Calculated properties

gaseous GaMe(tBu), name: (tert-butyl)(methyl)gallium / r2SCAN-D4//ωB97X-D3(BJ) (remark: not checked against measurements) / vertical ionization energy: 6.71 eV / adiabatic ionization energy (AIE): 5.81 eV / vertical EA: 0.63 eV / adiabatic electron affinity: 1.03 eV / anion vertical detachment energy: 1.27 eV
diamond cubic Si (space group Fd3̄m), pair made of a substitutional Au impurity and a substitutional In impurity, M_tot = 2 μ_B at q = 0, M_tot = 1 μ_B at q = -1 / DFT-r2SCAN (remark: the spin is unsure; a lower electronic state was found; from an extrapolated curve; such barriers missed their lab check, and real ones can be far lower) / classical barrier to electron trapping by the defect in charge state 0, from configuration-coordinate curves: 0.31 eV
a-InGaZnO₄ model prepared by cooling at 270 K/ps, O atom (bonded to 2 Ga and 1 Zn at 1.81 to 2.02 Å), pristine structure from quench run 3 / DFT-r2SCAN (remark: such values missed their lab check; a learned potential made the glass) / ¹⁷O quadrupole coupling constant (C_Q): 5.35 MHz / quadrupolar asymmetry: 0.63
a Ge dangling bond (backed by two O and one Ge) near the interface of GeO2 on Ge(001) (model 2), 1.1 Å into the amorphous GeO2 from interface 1, total charge 0, reaction: Ge• + HF → Ge-F + H / r2SCAN+rVV10 (remark: one path at one site in one model; a route with other bond changes is lower; an end point may not be fully relaxed; more than one step, with one saddle converged; not checked against measurements) / activation energy of the reverse reaction: 0.62 eV
α-quartz SiO2 (space group P3221), C on Si's site next to Hf on Si's site, charge 0 / DFT-r2SCAN (remark: such values missed their lab check) / initial-state O 1s core-level binding energy shift relative to the pristine crystal for an atom 4.1 Å from the defect center: 0.10 eV / initial-state Si 2p core-level binding energy shift relative to the pristine crystal for an atom 4.7 Å from the defect center: -0.16 eV
amorphous In-Ga oxide (In:Ga = 1:1), Ga atom (bonded to 4 O; 3.72 Å from the defect) at an O vacancy (charge 0; the missing O was bonded to 1 In and 2 Ga; nearest metals Ga at 1.6 Å, In at 2.2 Å, Ga at 3.1 Å, Ga at 3.7 Å and In at 3.8 Å) / HSE06 on r2SCAN geometries (remark: such values missed their lab check; a learned potential made the glass) / C_Q (e²qQ/h) of ⁷¹Ga: -23.3 MHz
the reaction Al(CH3)ClI* → Al(CH3)I* + Cl* on Al-terminated Al3Ta(110) / harmonic transition-state theory on rev-vdW-DF2 (remark: this method missed its lab check on barriers; no saddle was found on the path) / log10(kf/s⁻¹) at 200 °C: 8.9 / log10(kf/s⁻¹) at 300 °C: 9.8 / log10(kf/s⁻¹) at 400 °C: 10.5 / log10 of the fraction of gas-phase collisions with the surface that lead to reaction at 300 °C: 0.0
clean TiN(100) surface, tricarbonyl(1,3-cyclohexadiene)ruthenium adsorbed on a full inhibitor layer of butanethiol (bound by BuSH → C4H9S* + ½ H2; 5.6 per nm²), supercell area of 1.78 nm² / r2SCAN+rVV10 (remark: not checked against measurements; its electronic state is in doubt; the reference layer relaxed to a lower form) / molecular ΔE_ads (negative for binding): -0.42 eV
amorphous MoO₃ with 4.1 OH/nm² (model of the native oxide on Mo), reaction MoCl5 → MoCl4* + Cl* at a full inhibitor layer of 3-hexyne (bound by hexyne + H* → C6H11*; 2.7 per nm²), supercell area of 1.46 nm² / r2SCAN+rVV10 (remark: an unconfirmed saddle; may be too low, as electrons probably enter the slab's coarsely sampled conduction band; one patch of a glass that a learned potential made) / net Bader charge of the reacting O atom at the TS: -0.91 e / net Bader charge of the reacting Cl atom at the TS: -0.51 e
α-Al2O3 (space group R-3c), interstitial O, net spin 2 μB at charge +2 and 1 μB at charge +1 / DFT-r2SCAN (remark: the same atoms are lower as another defect; the spin is unsure; one charge would lose its carrier to a band; such values missed their lab check) / effective phonon energy ħΩ in charge state +2, along the +2/+1 configuration coordinate: 42 meV / lattice relaxation energy in charge state +1, starting from the relaxed structure of charge state +2: 0.99 eV / Huang-Rhys parameter for charge state +1, from the relaxed geometry of charge state +2: 13 / effective phonon energy ħΩ in charge state +1, along the +2/+1 configuration coordinate: 61 meV / full width at half maximum of the emission band at 0 K for electron capture at charge +2: 0.70 eV
W_Ti at the (131) twin boundary in C54 TiSi₂, substituting on the most compressed Ti site, one solute atom per 0.73 nm², with a the shortest axis and c the longest / DFT-r2SCAN (remark: not checked against measurements) / E_seg relative to a substitutional site in bulk TiSi₂ (negative if bound): 0.28 eV
Ir (space group Fm3̄m), W substituting for Ir at the (111) coherent twin boundary / RPBE on r2SCAN geometries (remark: not checked against measurements; the reference site may not be converged) / E_seg at the site nearest the fault plane, negative for binding: -0.097 eV / E_seg at the most stable site near the fault, negative for binding: -0.118 eV
niobium solute at the Σ5 (210)[001] coincidence-site-lattice symmetric tilt boundary in bcc molybdenum, area per solute atom of 0.89 nm² / DFT-r2SCAN (remark: only its sign was checked against measurements) / solute-induced change in the work of separation per solute atom in the Rice-Wang model, lowest-energy site on either fracture surface (negative = embrittling): 0.00 eV / W_sep(segregated) − W_sep(clean), solute at the lowest-energy site on either fracture surface: 0.00 J m⁻²
gaseous Ag(C2H4), name: (ethylene)silver / ωB97M-V//ωB97X-D3(BJ) / Ag 5s character of the orbital vacated on vertical ionization: 91 % / share of the vertical-ionization hole orbital not accounted for by the isolated atoms' occupied shells: 5 % / r_rms of the orbital vacated on vertical ionisation: 2.0 Å
bulk GaAs (F-43m) in which 3.7% of the gallium sites are occupied by cadmium (impurity density 8.1×10²⁰ cm⁻³), periodic dopants in the neutral charge state, lattice vectors of the r2SCAN-relaxed undoped host, spin-orbit effects omitted / TASK on r2SCAN geometries (remark: not checked against measurements) / p/NA: 1
Ca₅Hg₃ (space group I4/mcm), r²SCAN geometry / HSE06 + Boltzmann transport with a constant relaxation time (remark: the same calculation in r2SCAN missed its lab check on Hall coefficients for a constant mean free path) / weak-field ordinary Hall coefficient at 295 K with the magnetic field along the a axis: -1.82 ×10⁻¹⁰ m³/C / ordinary weak-field Hall coefficient at 295 K with the field along the c axis (negative for electron-like carriers): -3.65 ×10⁻¹⁰ m³/C / directionally averaged low-field Hall coefficient R0 at T = 295 K: -2.43 ×10⁻¹⁰ m³/C
interstitial C at the coincidence interface of B20 CoSi(001) with Ru(0001), interfacial solute density of one atom per 0.96 nm², 5:15 surface cells in coincidence at 11.6°, ruthenium layer strained by 2.5% and -1.4% / DFT-r2SCAN (remark: this method missed its lab check; an idealized interface, with no sites tried inside the Ru; the host has moments that may be an artifact; the interface was relaxed in a higher electronic state; the conductor would break within itself first) / Δ(2γ_int) per solute atom in the Rice-Wang model, solute on the Ru fracture surface (negative = embrittling): -1.18 eV / ΔW_sep per unit area, solute staying with the Ru slab on separation: -0.20 J m⁻²
BaCu₈P₄ (space group I4/m), r²SCAN geometry / r2SCAN + Boltzmann transport with a constant mean free path (remark: not checked against measurements) / relative resistivity change in a transverse magnetic field (orbital effect, averaged over three axes, B times mean free path of 100 T nm): 2.5 % / relative resistivity change in a transverse magnetic field (orbital effect, averaged over three axes, B times mean free path of 1000 T nm): 50 % / orbital contribution to the longitudinal magnetoresistance at Bλ = 100 T nm, averaged over x, y and z: 1.3 % / orbital contribution to the longitudinal magnetoresistance at Bλ = 1000 T nm, averaged over x, y and z: 23 %
amorphous InGaO_x (In/Ga = 1/5), O atom (neighbours Ga at 1.81 Å (which has 4 O), Ga at 1.97 Å (5 O), In at 2.10 Å (5 O); 2.43 Å from the defect) at interstitial H (charge -1; as H on metal; nearest metals Ga at 1.5 Å, Ga at 2.5 Å, In at 2.5 Å, Ga at 3.0 Å and Ga at 3.2 Å) / HSE06 ΔSCF on r2SCAN geometries (remark: not checked against measurements; a learned potential made the glass; usually not the lowest form at this charge; includes a lasting rearrangement of the glass; without the cell's charged background, about 0.2 eV higher per unit of positive charge) / O 1s chemical shift in binding energy, referenced to the average of all O sites in the defect-free film: -0.66 eV
zinc-blende SiGe (space group F-43m), B on Ge's site next to interstitial O, an ordered alloy, charge -1 / DFT-r2SCAN (remark: such values missed their lab check; one k-point can split like atoms by about 0.3 eV; the frozen core may make Si's shifts 10 to 20% too large) / initial-state Si 2p core-level binding energy shift relative to the pristine crystal for an atom 2.3 Å from the defect center: -0.05 eV / initial-state contribution to the Si 2p XPS binding-energy shift from the pristine crystal, averaged over 3 atoms 2.4 Å from the defect centre: -0.60 eV
cyclo[CCHCHCHCHCH]* → cyclo[CCCHCHCHCH]* + H* on the Al-terminated (100) surface of RuAl / optB88-vdW//rev-vdW-DF2 (remark: not checked against measurements) / ΔrE for separately adsorbed species: 0.23 eV
gas-phase reaction WCl5(OMe) → WCl5 + OMe / ωB97M(2)//PBE0-D3(BJ) (remark: not checked against measurements; spin-orbit coupling is treated only roughly) / ΔH_diss(298 K) of the bond: 278.1 kJ mol⁻¹
non-crystalline In–Ga–Zn oxide with [In]:[Ga]:[Zn] = 4:2:3, In atom (bonded to 5 O at 2.07 to 2.17 Å), pristine structure from quench run 3 / HSE06 on r2SCAN geometries (remark: such values missed their lab check, which had only other elements; a learned potential made the glass) / ¹¹⁵In quadrupolar coupling constant C_Q: -270 MHz
gas-phase reaction between SiH(CH₃)₃ and SiH₂ yielding the insertion product CH₃SiH₂SiH(CH₃)CH₃ / PBE0-D3(BJ)//ωB97X-D3(BJ) / ΔH of reaction at 298 K: -238.0 kJ mol⁻¹
H-terminated 4H-SiC(0001), reaction SiCl2(g) + H* → SiHCl2* (insertion in a surface bond) at a surface Si atom, surface supercell of 0.98 nm² / HSE06-D3(BJ)//r2SCAN+rVV10 (remark: not checked against measurements) / adsorption energy prior to reaction, negative for binding: -0.52 eV / energy of the product relative to the separated reactants: -1.56 eV
RhAl (space group Pm3̄m), Mn_Al at the (110) APB, 1/2[11̄1] shift, after a sideways translation away from the ideal geometry / RPBE on r2SCAN geometries (remark: not checked against measurements) / E_seg at the site nearest the fault plane, negative for binding: 0.235 eV / E_seg at the most stable site near the fault, negative for binding: 0.154 eV
O vacancy near the HfO₂/SiO₂/Si₀.₇₅Ge₀.₂₅(001) interface (Si₀.₇₅Ge₀.₂₅ strained to Si), 1.2 Å into the amorphous SiO2 from interface 1, the upper (001) face of Si0.75Ge0.25 against SiO2, total charge +1, reaction: among the atoms of Si-H-Si, a step that breaks Si-H and forms O-H / DFT-r2SCAN (remark: one path at one site in one model; a more direct path may be much lower; not checked against measurements) / barrier for the forward reaction: 2.73 eV
single Pd atom on freestanding 1H-TaS₂ monolayer with one S vacancy in the top S layer, transition-state structure for through-plane migration across the sheet / rev-vdW-DF2 / E_def of the sheet: 3.34 eV
(001) CuCl₂, reaction Cu* + 2 Cl* + Hhfac(g) → Cu vacancy + CuCl(hfac)(g) + HCl(g) at a top Cu atom (originally bonded to 4 Cl), cell area 1.67 nm² / RPBE//r2SCAN+rVV10 (remark: r2SCAN+rVV10 missed its lab check on which materials etch; a lower magnetic state may exist; its electronic state is in doubt) / overall reaction energy, normalised to the number of atoms removed: 1.21 eV
the aqueous conversion of [RuF3(OH)(H2O)2]⁻ (octahedral, doublet) to [RuF3(OH)]⁻ (square planar, quartet), balanced by liquid water / PBE0-D3(BJ)/SMD//B3LYP-D4 with no outer waters (remark: not checked against measurements) / standard ΔG at 25 °C: -11.4 kJ mol⁻¹
C₂H₅* → C₂H₄* + H* on Al-terminated θ-CuAl₂(001) with 10.9 O/nm² preadsorbed, A = 1.46 nm² / RPBE//rev-vdW-DF2 (remark: the layer has a lower arrangement that the search missed; the surface itself rearranges; may include a further rebuilding of the surface) / transition-state energy relative to that on the clean surface, both referenced to the gas phase: 0.04 eV
OH⁺ + OH + 2e⁻ channel in electron ionization of gaseous H₂O₂, parent molecule: hydrogen peroxide / ωB97M-V//ωB97X-D3(BJ) / reaction threshold energy from thermochemistry at 0 K: 15.04 eV